Simulation summary

a learned potential, quasi-harmonic to first order, on a structure that the potential relaxed and DFT didn't run on TiZr2NaN4 (space group Cmmm) finished: average linear thermal expansion coefficient at 300 K (machine-learning potential) = 8.4 10⁻⁶/K, average linear CTE (300–1000 K, MLIP) = 9.7 10⁻⁶/K, average Grüneisen parameter at 300 K from a machine-learning potential = 2.01, (∂P/∂T)_V at 300 K from a machine-learned interatomic potential = 5.61 MPa/K, linear thermal expansion coefficient along the a axis at 300 K from a machine-learning potential = 8.9 10⁻⁶/K, MLIP-predicted axial thermal expansion coefficient αb at 300 K = 6.9 10⁻⁶/K
r2SCAN+rVV10 run on RbP4O6Br (space group P6/mmm) finished: calculated VBM–CBM gap = 3.3 eV
r2SCAN+rVV10 run on LaLiCs2I6 (space group P-3m1) finished: magnetic moment per atom = 0.0 μB per atom
r2SCAN+rVV10 run on Cd2SbI (space group P4_12_12) finished: electron DOS mass = 0.13 m0, effective electron mass mn* in the direction of lowest mass = 0.11 m0, m*e along the heaviest axis = 0.15 m0, energy separation to the next conduction band at the CBM = 1.11 eV, hole DOS mass = 1.41 m0, hole effective mass in the lightest direction = 0.31 m0
r2SCAN, from the Fermi surface run on 4Hb-tantalum disulphide finished: mean intraband plasma frequency = 3.53 eV
r²SCAN run on AgNdTe2 (space group P2_12_12) (remark: 4f moments left out) finished: magnetic moment per atom = 0.0 μB per atom
r²SCAN run on ScTlSe2 (space group R-3m), temperature: 600, carriers: electrons, doping: 19 finished: electronic relative permittivity εel provided to AMSET = 9.0
r²SCAN run on Rb2Na2BaP2 (space group R-3m) finished: mass density = 3.19 g/cm³, energy above the convex hull of competing phases = 36 meV/atom, cohesion energy = 2.37 eV atom⁻¹
r2SCAN+rVV10 run on Hf2CSb2 (space group P-3m1) finished: mean atomic volume = 21 Å3/atom
rev-vdW-DF2 run on Sc2PbBr4Cl4 (space group P2) finished: formation enthalpy = -1.8 eV atom⁻¹
r²SCAN run on MoV2O8 (space group Pmmn) finished: calculated VBM–CBM gap = 1.4 eV
r2SCAN+rVV10 run on Ca2GeSbBr5 (space group P3m1) finished: magnetic moment per atom = 0.0 μB per atom
GGA-PBE run on CoAlV2O8 (space group Cm) (remark: without LO-TO splitting) finished: highest optical phonon frequency at Γ = 940 cm-1
r²SCAN run on ThHoSbO2 (space group I4mm) finished: mean atomic volume = 20 Å3/atom
HSE run on NbLiO2F2 (space group I-4m2) finished: calculated VBM–CBM gap = 3.1 eV
GGA-PBE run on ZnBeMo (space group Imma) finished: magnetic moment per atom = 0.0 μB per atom
r2SCAN+rVV10 run on BaHg2In6 (space group P4/mmm) finished: magnetic moment per atom = 0.0 μB per atom
HSE run on CsGeBr2Cl (space group Cmcm) finished: calculated VBM–CBM gap = 3.1 eV
r²SCAN run on IrLi2Si3 (space group P6_3/mmc) finished: mean atomic volume = 14 Å3/atom
r²SCAN run on AlBiF6 (space group Fm-3m) finished: magnetic moment per atom = 0.0 μB per atom
PBEsol with the coupling to phonons run on Au2Ac (space group P6/mmm) finished: Sommerfeld coefficient = 5.64 mJ/(mol K²)
r²SCAN run on RaTe2O5 (space group P2_12_12_1) finished: mass density = 6.19 g/cm³, energy above the convex hull of competing phases = 59 meV/atom, cohesion energy = 4.17 eV atom⁻¹
r²SCAN run on CaPdBi (space group F-43m) finished: calculated VBM–CBM gap = 0.0 eV
r²SCAN run on Sc2ON (space group Fd-3m) finished: mean atomic volume = 11 Å3/atom